{"compound": "Rb2CrF5", "space_group": "Pnma", "method": "r2SCAN+rVV10", "bulk modulus K [GPa]": 43}
{"compound": "Co3ZnN", "space_group": "Pm-3m", "method": "DFT (r2SCAN)", "remark": "not an altermagnet", "transport spin polarization for the optimal current direction [%]": 0.00, "maximum altermagnetic splitting ΔE_max [eV]": 0.00, "mean altermagnetic band splitting [eV]": 0.000}
{"compound": "half-Heusler PdErSb", "method": "r2SCAN+rVV10", "theoretical density [g/cm^3]": 9.61, "decomposition energy ΔEd (compound minus competing phases) [meV/atom]": -155}
{"compound": "LuAs3O9", "space_group": "#9", "method": "hybrid DFT (HSE06)", "B (HSE06) [GPa]": 33, "HSE06 shear modulus G [GPa]": 25, "HSE06 Young's modulus [GPa]": 60}
{"compound": "cubic ZnLiSb", "method": "DFT (r2SCAN)", "largest e33 over all crystal orientations [C m⁻²]": 0.81, "d33,max [pC/N]": 10.8, "maximum longitudinal piezoelectric voltage coefficient [mV m/N]": 62.0, "maximum shear piezoelectric coefficient [pC/N]": 18.7, "piezoelectric d coefficient for hydrostatic loading [pC/N]": 0.0, "highest piezoelectric coupling k² for thickness-longitudinal vibration [%]": 4.0}
{"compound": "Ca6NbO8", "space_group": "Fm-3m", "system": "(110) surface", "method": "DFT (r2SCAN)", "γ_surf [J/m2]": 0.92}
{"compound": "Ga2BaSiSe6", "space_group": "#1", "method": "G0W0 with the Wannier-Mott model (from r2SCAN)", "remark": "with the binding by the Wannier-Mott model", "computed optical gap E_opt from G_0W_0 plus the Bethe-Salpeter equation [eV]": 3.51, "lowest direct exciton energy (G0W0+BSE) [eV]": 3.53, "experiment": "Ga2BaSiSe6 (trigonal, R3): band gap = 2.88 eV"}
{"compound": "CdSnGeAsP", "space_group": "I41md", "method": "r2SCAN+rVV10", "theoretical density [g/cm^3]": 5.22, "decomposition energy ΔEd (compound minus competing phases) [meV/atom]": 89, "crystal binding energy relative to isolated atoms [eV/atom]": 3.14, "total DOS at the Fermi energy [per eV per atom]": 0.21}
{"compound": "V12O29", "space_group": "#12", "method": "r2SCAN+U", "theoretical density [g/cm^3]": 3.58, "decomposition energy ΔEd (compound minus competing phases) [meV/atom]": 31, "total DOS at the Fermi energy [per eV per atom]": 0.08}
{"compound": "FeLa2LiO6", "space_group": "#148", "method": "hybrid DFT (HSE06)", "average volume per atom [Å^3/atom]": 11.2}
{"compound": "Th3CaN4", "space_group": "#65", "method": "derived from the RPA on the volume (on r2SCAN's orbitals)", "thorium mass per unit volume (RPA) [g/cm^3]": 8.55}
{"compound": "Nb4FeP", "space_group": "P4/mcc", "method": "DFT-PBEsol", "net magnetization [μB per atom]": 0.00}